Within r2SCAN ΔSCF, the Zr-Zr pair (ZrY–ZrY) in cubic Y2O3 (charge 0, on the Y site with 6 O at 2.25 to 2.33 Å, atom: O with 2 Zr at 2.15 Å and 2 Y at 2.26 to 2.33 Å, 2.2 Å from the defect) (remark: such values missed their lab check) is found to have an O 1s XPS chemical shift relative to the defect-free host of 0.37 eV, an initial-state contribution to the O 1s core-level shift relative to the perfect crystal of 0.52 eV and a final-state contribution to the O 1s core-level shift relative to the perfect crystal of -0.15 eV.
P21/c monoclinic HfO2 with 3.12% Al and 3.12% Y cation-site substitution and 1.56% compensating O-site vacancies (stress-free, one quasi-random Hf30AlYO63 cell) was studied in r²SCAN (remark: not checked against measurements), where its orientationally averaged ε∞ equals 4.48.